First-principles data

| Formula | Space group | System | Theory | Remark | Result |
|---|---|---|---|---|---|
| Mg4Rh7As6 (magnesium rhodium arsenide) | Im-3m | after r2SCAN structural relaxation | r²SCAN | - | areal ballistic conductance for transport normal to the (001) plane 0.252 ×10¹⁵ S/m²; areal ballistic conductance for transport normal to the (110) plane 0.268 ×10¹⁵ S/m²; areal ballistic conductance for transport normal to the (111) plane 0.277 ×10¹⁵ S/m² |
| NbIr | P4/mmm | - | r²SCAN with spin–orbit coupling | not checked against measurements; the lattice has imaginary phonons at 295 K in one or more functionals | areal ballistic conductance for transport normal to the (001) plane 1.08 ×10¹⁵ S/m²; areal ballistic conductance for transport normal to the (100) plane 1.17 ×10¹⁵ S/m²; areal ballistic conductance for transport normal to the (110) plane 1.30 ×10¹⁵ S/m²; areal ballistic conductance for transport normal to the (101) plane 1.24 ×10¹⁵ S/m²; areal ballistic conductance for transport normal to the (111) plane 1.30 ×10¹⁵ S/m²; direction-averaged specific Sharvin conductance 1.24 ×10¹⁵ S/m² |
| Rh | Fm-3m | - | r²SCAN | not checked against measurements | areal ballistic conductance for transport normal to the (001) plane 2.38 ×10¹⁵ S/m²; areal ballistic conductance for transport normal to the (110) plane 2.32 ×10¹⁵ S/m²; areal ballistic conductance for transport normal to the (111) plane 2.22 ×10¹⁵ S/m²; direction-averaged specific Sharvin conductance 2.33 ×10¹⁵ S/m² |
| SrNi2P4 (strontium nickel phosphide) | Fddd | r2SCAN-relaxed structure, a < b < c | HSE | - | areal ballistic conductance for transport normal to the (001) plane 0.215 ×10¹⁵ S/m²; areal ballistic conductance for transport normal to the (100) plane 0.255 ×10¹⁵ S/m²; areal ballistic conductance for transport normal to the (010) plane 0.319 ×10¹⁵ S/m²; areal ballistic conductance for transport normal to the (110) plane 0.273 ×10¹⁵ S/m²; areal ballistic conductance for transport normal to the (101) plane 0.254 ×10¹⁵ S/m²; areal ballistic conductance for transport normal to the (011) plane 0.304 ×10¹⁵ S/m² |